Crystal & Case & Method & Remark & Principal fluorine-19 hyperfine coupling closest to zero [MHz] & ¹⁹F principal hyperfine coupling constant (intermediate in magnitude) [MHz] & Principal value of A(¹⁹F) with the largest magnitude [MHz] & A$_{FC}$^core(¹⁹F) [MHz] \\
\hline
monoclinic ZrO$_2$ & O-site F complexed with Zr-site Sr, charge 0, spin 1/2, on the O site with 3 Zr at a mean 2.09 Å, about C1 symmetry, nucleus: F with 2 Zr at 2.09 to 2.23 Å and 1 Sr at 2.30 Å, part of the defect, 3.1 Å from the atom with the most spin & HSE06 & this charge is never the stable one; in a test radical the isotropic part was over 25% off the all-electron value & -2.28 & 2.70 & -2.71 & -0.07 \\
wurtzite GaN & N-site As complexed with F at an interstitial site, charge 0, spin 1/2, about Cs symmetry, nucleus: F with 3 Ga at 2.04 to 2.15 Å and 1 As at 2.15 Å, part of the defect, 2.15 Å from the atom with the most spin & HSE06 & this charge is never the stable one; in a test radical the isotropic part was over 25% off the all-electron value & 287 & 288 & 994 & -163 \\